Computed values

amorphous InGaZnO4 (a-InGaZnO4), In atom (bonded to 4 O; to 5 O without the defect; 3.29 Å from the defect) at interstitial H (charge -1; as H on metal; nearest metals Zn at 1.6 Å, Zn at 1.7 Å, In at 3.2 Å, In at 3.2 Å and Ga at 3.3 Å) / HSE06 on r2SCAN geometries (remark: such values missed their lab check, which had only other elements; a learned potential made the glass; usually not the lowest form at this charge) / quadrupole coupling C_Q of ¹¹⁵In 123 MHz
the aqueous cleavage of the Si-N bond of Si(CH3)3-NHSiH3 (a cluster model of SiCN) by F⁻, 3 further explicit waters, etchant at 1 mol/L, direct path with no adduct / ωB97M-V/SMD//B3LYP-D4 (remark: this method missed its lab check; ωB97M-V's Si-N barriers are far below those from measured etch rates) / Gibbs energy barrier at 25 °C (largest rise from the reactants or any minimum reached first) 105.3 kJ/mol / log10 of the Eyring rate per bond in s⁻¹ (25 °C, 1 mol/L of etchant) -5.7 / log10 of the second-order Eyring rate constant per bond in L mol⁻¹ s⁻¹ (25 °C, dilute limit) -5.7
a-SiO2 substrate with 4.1 Si-CH3 sites per square nanometre, reaction HfCp(NMe2)3 → Hf(C5H5)(NMe2)2* + NMe2* (opening one of the surface's Si-O bonds; HfCp(NMe2)3 = (cyclopentadienyl)tris(dimethylamido)hafnium), surface cell area 1.45 nm², p = 10 Pa / transition-state theory on rev-vdW-DF2//r2SCAN+rVV10 (remark: this method missed its lab check on sticking probabilities; an unconfirmed saddle; may include the release of crowding strain; one patch of a glass that a learned potential made; the product can fall back, so it assumes a further step that takes 1 s; the slab may have a lower form; with estimated vibrations) / log10 of the net rate per site in s⁻¹, ignoring competing reactions (150 °C) -14.7 / log10 of the net rate per site in s⁻¹, ignoring competing reactions (250 °C) -15.0 / log10 of the net rate per site in s⁻¹, ignoring competing reactions (350 °C) -15.1 / log10 of the net rate per site in s⁻¹, ignoring competing reactions (450 °C) -15.2
reaction Al(C2H5)3* → Al(C2H5)2* + C2H5* on Al/Ni-terminated NiAl(110) precovered with 2.1 CH2CHCH2 per nm², in-plane cell area 0.94 nm² / RPBE//rev-vdW-DF2 (remark: only an estimate, as no saddle converged; the reactant is unbound in this method, so this means little) / activation barrier from the adsorbed reactant 0.37 eV